Within r2SCAN on HSE06 geometries, a missing N atom (VN) in boron nitride (BN) (space group F$\bar{4}$3m, no. 216) (charge +2, spin 1/2, about Td symmetry, nucleus: B with 3 N at 1.49 Å, with the most spin, mean of 4 alike) (remark: in a test radical the isotropic part was over 25% off the all-electron value) is found to have a ¹¹B Fermi contact term A$_{iso}$ of 20.7 MHz and a ¹¹B anisotropic hyperfine constant b (A∥ = a + 2b) of 9.87 MHz.
A vacancy–B defect pair (VC–BC) in 4H-silicon carbide (4H polytype, charge 0, spin 1/2, on the quasi-cubic site of C and the quasi-cubic site of C, about C1 symmetry, nucleus: B with 4 Si at 1.92 to 1.96 Å, part of the defect, 3.53 Å from the atom with the most spin) was studied in PBEsol on HSE06 geometries, where its ¹¹B Fermi contact term A$_{iso}$ equals -1.06 MHz, its ¹¹B anisotropic hyperfine constant b (A∥ = a + 2b) equals 0.96 MHz, its nuclear quadrupole coupling constant of ¹¹B equals 0.72 MHz and its Voronoi atomic spin population ρ equals 0.008 electrons.